With r²SCAN with a full core hole, we obtain for an O atom (neighbours Ga at 1.86 Å (which has 4 O), Ga at 1.95 Å (4 O), In at 2.05 Å (5 O)) in a-InGaZnO$_{4}$ at a low density of 4.75 g/cm³ (quenched sample no. 1, free of defects, convolved with a 1 eV broadening function, energies calibrated on the observed peak of ZnO) (remark: not checked against measurements; a learned potential made the glass) a peak cross-section of the O K-edge absorption (1st of 2 peaks) of 1.12 Mb and a peak cross-section of the O K-edge absorption (2nd of 2 peaks) of 0.83 Mb.